Computed values

carbon-doped 2H-MoS2 (P63/mmc) at a doping level of 7.7×10²⁰ atoms/cm³ (2.08% S-site substitution), neutral dopants periodically arranged in the layered bulk, cell fixed to the undoped r2SCAN+rVV10 one, spin-orbit interaction omitted
functional: TASK on r²SCAN+rVV10 geometries
remark: not checked against measurements
energy of the conduction valley at K relative to the valley between Γ and K (undoped host): -0.071 eV
change on doping in the energy of the conduction valley at K relative to the valley between Γ and K: -0.084 eV

bromine-doped 2H-MoS2 (P63/mmc) at a doping level of 7.7×10²⁰ atoms/cm³ (2.08% S-site substitution), bulk, supercell with neutral dopants, fixed undoped r2SCAN+rVV10 lattice, Wyckoff site symmetry 3m, spin-orbit coupling omitted
functional: TASK on r²SCAN+rVV10 geometries
remark: not checked against measurements; another form is close in energy, and other methods may prefer it; its carriers are neither clearly free nor bound
energy of the conduction valley at K relative to the valley between Γ and K (undoped host): -0.072 eV